DFT results

Calculations on the reaction CF3C(O)2CHC(CF3)O* → CHC(CF3)O* + CF3C(O)O* on Ru(0001) with harmonic transition-state theory on r2SCAN+rVV10//rev-vdW-DF2 (remark: the same calculation in rev-vdW-DF2 missed its lab check on barriers) yield a base-10 logarithm of the forward reaction rate constant in s⁻¹ at 200 °C of 6.7, a base-10 logarithm of the forward reaction rate constant in s⁻¹ at 300 °C of 7.9, a base-10 logarithm of the forward reaction rate constant in s⁻¹ at 400 °C of 8.7 and a base-10 logarithm of the per-site reverse rate constant in s⁻¹ at 300 °C and unit coverages of 0.1. With harmonic transition-state theory on rev-vdW-DF2, we obtain for the reaction CH3N(CH)CH2* → CH3N(CH)CH* + H* on Mo(110) (remark: this method missed its lab check on barriers) a base-10 logarithm of the forward reaction rate constant in s⁻¹ at 200 °C of 9.0, a base-10 logarithm of the forward reaction rate constant in s⁻¹ at 300 °C of 9.7, a base-10 logarithm of the forward reaction rate constant in s⁻¹ at 400 °C of 10.3 and a base-10 logarithm of the per-site reverse rate constant in s⁻¹ at 300 °C and unit coverages of 5.7.